Calculated properties

compound & space group & theory & result \\
\hline
Cs2V4O9 & P4_2/m & r2SCAN+U & electron mass (in the ab plane) 28 m_e; electron mass (along c) 25 m_e \\
Cs4Rb2BiAs & P-6m2 & r2SCAN+rVV10 & electron mass (in the ab plane) 0.20 m_e; electron mass (along c) 0.16 m_e \\
Tl3SmBi2Se6 & C2/m & r2SCAN+rVV10 & electron mass (at 12° from [10−1]) 0.15 m_e; electron mass (along b) 0.31 m_e; electron mass (at 17° from [101]) 0.40 m_e \\
Ba4CaMn2MoO12 & R3m & r2SCAN+U & electron mass (in the ab plane) 5.9 m_e; electron mass (along c) 48 m_e \\
Ba6AmCl2F12 & P-6 & DFT-r2SCAN & electron mass (in the ab plane) 0.73 m_e; electron mass (along c) 0.47 m_e \\
NiSb2F8·6H2O & P2_1/c & r2SCAN+U+rVV10 & electron mass (at 19° from the normal to the bc plane) 11 m_e; electron mass (at 19° from c) 30 m_e \\
vanadium tetrafluoride (VF4) & Cmmm & r2SCAN+U+rVV10 & electron mass (along c) 15 m_e; electron mass (along b) 17 m_e; electron mass (along a) 32 m_e \\
K3Ca2UTe6 & C2/m & r2SCAN+rVV10 & electron mass (along a) 1.9 m_e; electron mass (along b) 7.1 m_e; electron mass (normal to the ab plane) 29 m_e \\